{"formula": "CaIrPtSi2", "sg": "I-4m2, no. 119", "xc": "DFT (r2SCAN)", "remark": "metallic, and in good metals electrons carry most of the heat", "ratio of bulk to shear moduli (K/G)": 1.73, "longitudinal sound velocity v_L [km/s]": 5.26, "transverse sound velocity [km/s]": 3.01, "mean sound speed [km/s]": 3.34, "Debye temperature (Θ_D) [K]": 389, "minimum lattice thermal conductivity κ_min [W/(m K)]": 0.96}
{"formula": "CaMgAu2Zn", "sg": "I-4m2, no. 119", "xc": "DFT (r2SCAN)", "remark": "metallic, and in good metals electrons carry most of the heat", "ratio of bulk to shear moduli (K/G)": 4.02, "longitudinal sound velocity v_L [km/s]": 3.34, "transverse sound velocity [km/s]": 1.44, "mean sound speed [km/s]": 1.63, "Debye temperature (Θ_D) [K]": 176, "minimum lattice thermal conductivity κ_min [W/(m K)]": 0.46}